| Formula | Symmetry | System | experiment | Theory | Remark | Result |
|---|---|---|---|---|---|---|
| Cd4HgZnSe6 | No. 156 | - | - | PET-OMAD-S (machine-learned potential) | - | elastic tensor component C44 13.59 GPa; Hill-averaged Poisson ratio 0.367; longitudinal wave velocity of the polycrystalline aggregate 3.466 km s⁻¹; transverse acoustic velocity v_T in polycrystalline form 1.587 km s⁻¹; elastic Debye temperature θ_D 176.9 K |
| BaCaCu8P4 | No. 12 | +1.5% biaxial strain in the (100) plane | - | r2SCAN | - | longest center-to-vertex distance in the Ba coordination polyhedron 3.578 angstrom; (100) out-of-plane strain -0.848 % |
| S (sulphur) | No. 154 | - | S (Fddd): band gap 2.65 eV (direct) | B3LYP | - | calculated band gap E_g 3.74 eV |
| SiTe2 (silicon ditelluride) | No. 205 | -1.6% uniaxial strain along [111] | - | optB86b-vdW | - | electronic density of states near the Fermi level (within about 0.4 eV) 0.589 states/eV per atom |
| PbCoS2 | P4/nmm | spins alternating (100) planes | - | AM05 | doubtful: it includes the strain energy of another functional's geometry | ΔE vs. the FM-initialized calculation -0.20 meV per Co atom |
| bilayer Ruddlesden–Popper La3Co2O7 | - | - | - | r2SCAN+rVV10 | doubtful | electronic density of states near the Fermi level (within about 0.4 eV) 0.166 states/eV per atom; spin polarization around the Fermi energy 52.62 %; largest local spin magnetic moment μ_spin 0.579 Bohr magnetons |
| Pb2Cr3As2O2 | I-4m2 | -1% biaxial strain in the (001) plane | - | PBEsol | - | cell volume per atom 16.5 Å3/atom |
| Mg4LaAl3 | No. 123 | - | - | LDA | - | electronic density of states near the Fermi level (within about 0.2 eV) 0.387 states/eV per atom |
| InAl2BAs4 | Cm | - | - | PBEsol | - | cell volume per atom 21.6 Å3/atom |
| Sn5Ge2Pb3 | No. 160 | - | - | r2SCAN | - | theoretical density 6.490 g cm⁻³; mean nearest-neighbour (NN) spacing 2.790 angstrom; a 4.601 angstrom; length of lattice vector c 56.95 angstrom; Pb-site bond length averaged over the 4 nearest neighbours 2.887 angstrom |
| 4H-Ge | P63/mmc | - | - | PBEsol | - | lowest zone-center optical phonon frequency (negative if imaginary) 46.82 cm-1 |
| Cd3Y4Fe2 | P2/m | spins alternating (010) planes | - | r2SCAN | doubtful: it includes the strain energy of another functional's geometry | relative energy vs. the run started from ferromagnetic order 183.0 meV per Fe atom |
| Cs2LiRhF6 | No. 164 | - | - | PBEsol | - | elastic tensor component C33 63.27 GPa; elastic tensor component C44 4.11 GPa; Hill-averaged Poisson ratio 0.335 |
| GeSi8C | R3m | -4.5% uniaxial strain along [11-20] | - | r2SCAN | - | cell volume per atom 17.9 Å3/atom |
| Mn4Pt2LiCu | No. 21 | - | - | HSE06 | - | calculated band gap E_g 0.00 eV |
| CrCo4Ga3 | No. 123 | - | CoCr0.25Ga0.75 (alloy): saturation moment per atom 0.35 μB (0 K, quenched, bulk magnetic measurements) | PBEsol | - | net magnetic moment μ 0.43 μB per atom |